DFT results

Calculations on HfZrSn(100) surface (P4/nmm, No. 129) (4.1 Å film) with N12 yield a D(E) averaged from about 0.2 eV below to about 0.2 eV above E_F of 1.402 states/eV per atom.

Calculations on ordered ZnSe0.5Te0.5 (I-42d, No. 122) with PET-MAD-S 1.6+D3(BJ) (machine-learned potential) yield a volume of 25.0 Å3/atom.

Calculations on Mn4ZnGaC2 (P-6m2) with PBEsol yield an elastic stiffness c13 of 119.5 GPa, an elastic stiffness c33 of 306.0 GPa, an elastic stiffness c44 of 103.6 GPa, a highest spin moment of any atom of 1.858 μB, a Poisson's ratio from the Hill-averaged bulk and shear moduli of 0.271 and an aggregate compressional wave velocity V_P of 6.498 km s⁻¹.

Calculations on Cu2ZrSSeTe (C2/m, No. 12) with r2SCAN yield a formation enthalpy of -0.86 eV per atom.

With N12, we obtain for In3NP2(110) surface (Cmc21, No. 36) (11.5 Å film) a calculated energy band gap of 0.87 eV.

With vdW-DF3-opt1, we obtain for a C atom occupying a N lattice site (site 1 of 5) in InAl5N5As (P3m1, No. 156) (1 in 15) (remark: doubtful: it includes the strain energy of another functional's geometry) a substitution energy E_sub of 2.11 eV.

Calculations on Ru5PdGa6 (Immm, No. 71) with PET-OMat-S (machine-learned potential) (remark: without LO-TO splitting) yield a highest phonon wavenumber at q = 0 (without LO–TO splitting) of 232 cm^-1.

With PBEsol, we obtain for AuSn2Sb(11-20) surface (R-3m, No. 166) (4.2 Å film) an electron work function of 4.60 eV.

With r²SCAN+D3(BJ), we obtain for a neutral Ba vacancy in Ba2Lu2O5 (Ima2, No. 46) (36-atom cell, from the pure elements) an E_form of 8.34 eV.

With MACE-MPA-0 (machine-learned potential), we obtain for Pd5Ni(10-10) surface (R32, No. 155) (4.0 Å film) an E_surf of 1.55 J/m².

Calculations on Zr8N8TeSe3 (Imm2, No. 44) with r2SCAN yield a volume of 15.7 Å3/atom.

With SCAN+rVV10, we obtain for Ca3CoRhO6 (R-3c, No. 167) a D(E) averaged from about 0.4 eV below to about 0.4 eV above E_F of 0.419 states/eV per atom, a spin polarisation near the Fermi level of -74.00 % and a highest spin moment of any atom of 2.859 μB. In experiments on Ca3CoRhO6 (R-3c), the ordered moment is 3.7 μB (for Co, along c, ordered trigonal prismatic Co site, neutron diffraction).